First-principles data

crystal, system, functional, remark, quadrupole coupling C_Q of ¹⁷O [MHz]
melt-quenched amorphous InGaZnO4 (quench rate 3 K/ps), "O atom (bonded to 2 In, 1 Ga and 1 Zn at 1.88 to 2.32 Å), quenched, defect-free, sample ID 4", HSE06 on r2SCAN geometries, "such values missed their lab check; a learned potential made the glass; the sign means little, as η is near 1", -3.30